According to r²SCAN, an In atom (neighbours O at 2.09, 2.16, 2.18, 2.22, 2.24 and 2.35 Å; nearest metal Zn at 3.05 Å; 4.38 Å from the defect) at an O vacancy (charge +1; the missing O was bonded to 3 In; nearest metals In at 2.0 Å, In at 2.3 Å, In at 2.4 Å, Ga at 3.3 Å and Ga at 3.7 Å) in low-density amorphous InGaZnO₄ (4.75 g/cm³) (remark: not checked against measurements; a learned potential made the glass; this method's Ga and In couplings were 30 to 70% too small in two measured radicals; the isotropic part lacks core polarization; this form is never the stable one in HSE06) has an isotropic hyperfine constant A_iso of ¹¹⁵In of 37.0 MHz, a smallest-magnitude principal value of the ¹¹⁵In hyperfine tensor of 36.2 MHz, a principal value of A(¹¹⁵In) with the second-largest magnitude of 36.9 MHz and a ¹¹⁵In hyperfine coupling tensor principal component (largest in magnitude) of 37.8 MHz.